First-principles data

Calculations on CaMgLaGa (F-43m, cubic) with DFT (PBEsol) yield a volume of 26.7 Å³ per atom. With r²SCAN+D3(BJ), we obtain for Ga4Al4TeSe7 (P3m1, trigonal) (+2% axial strain in the [11-20] direction) a volume of 25.7 Å³ per atom. With MACE-MPA-0 (machine-learned potential), we obtain for InBNP (Pmc21, orthorhombic) a volume of 14.5 Å³ per atom. With vdW-DF2, we obtain for HfAu4Ag (C2/m, monoclinic) a volume of 20.6 Å³ per atom. With r²SCAN+SOC, we obtain for Mo2WRu3Ni6 (C2/m, monoclinic) a volume of 12.4 Å³ per atom. Calculations on Ga6ScAlO12 (R-3, rhombohedral) with DFT (PBEsol) yield a volume of 10.1 Å³ per atom. With DFT-LDA, we obtain for In4AlPAs4 (Imm2) a volume of 25.9 Å³ per atom. Calculations on LaSeO (Cmce, orthorhombic) with DFT (PBEsol) yield a volume of 20.3 Å³ per atom. Calculations on Hf2SiPTe2 (P-4m2, tetragonal) with HSE06+D3(BJ) yield a volume of 20.5 Å³ per atom. With SevenNet-0 (machine-learned potential), we obtain for In2SbGaAlAs5 (Cm, monoclinic) (+4.5% axial strain in the [001] direction) a volume of 28.1 Å³ per atom. With r2SCAN meta-GGA, we obtain for Na3TeF (Pm-3m) (+3.6% uniaxial strain along [111]) a volume of 20.8 Å³ per atom. With MACE-MPA-0+D3(BJ) (machine-learned potential), we obtain for CdZn3O4 (P-4m2, tetragonal) a volume of 13.1 Å³ per atom.